Computed values

formula; symmetry; system; theory; remark; result
magnesium orthovanadate (Mg3V2O8); No. 166; -; HSE06; -; volume per atom 10.9 Å^3/atom
potassium barium silver telluride KBa2Ag3Te6; No. 71; -; r²SCAN+rVV10, for the best-conducting or the mean polarisation; -; ħω_p of the lowest plasmon (most conductive polarisation or polarisation average) 1.97 eV
GaVO4; R3c; -; HSE06; -; computed lowest direct bandgap 4.97 eV
Ti10Ta5C12; R3; -; r2SCAN; -; computed electronic band gap 0.00 eV
lutetium iridium boride LuIr3B; No. 221; -; SCAN; -; enthalpy of formation -0.72 eV per atom
caesium trivanadate (CsV3O8); No. 11; (101) surface; r²SCAN+U; -; surface energy σ 0.31 J/m²
Ge2 O6 Pt1; No. 136; -; HSE06; -; computed electronic band gap 3.38 eV
zinc cobalt chromium oxide ZnCoCr4O8; No. 216; temperature: 300; Boltzmann equation in r²SCAN+U; without scattering by spins; "average κ_lat (r2SCAN+U, 300 K) 46.9 W m-1 K-1; smallest principal value of the lattice thermal conductivity tensor at 300 K from the Boltzmann transport equation with r²SCAN+U 46.88 W m-1 K-1; r2SCAN+U Boltzmann-transport phonon thermal conductivity anisotropy factor (highest/lowest direction) at T = 300 K 1.00"
cesium gallium phosphide CsGaP; No. 132; -; HSE06; -; computed electronic band gap 1.04 eV
lithium neodymium oxide LiNdO2; No. 14; -; r²SCAN+rVV10; -; bulk modulus K 117 GPa
cesium chloride Cs2Cl; No. 164; spin-orbit: if heavy; r2SCAN; -; "electron-phonon resistivity at 300 K along the direction of highest conductivity 7.40 uOhm cm; ratio of the resistivity along the least conductive direction to that along the most conductive 132.77; r2SCAN Ziman electron-phonon resistivity at 77 K, SOC-corrected where applicable 2.55 uOhm cm; (1/ρ)(dρ/dT) of the phonon-limited resistivity at 300 K in r2SCAN with any SOC correction 0.339 % per K; τ_Drude (300 K, r2SCAN, SOC-corrected where applicable) 112.3 fs; Drude plasma frequency from r2SCAN, SOC-corrected where applicable 1.99 eV"
molybdenum(IV) oxide (MoO2); No. 194; -; r²SCAN+rVV10; -; bulk modulus K 111 GPa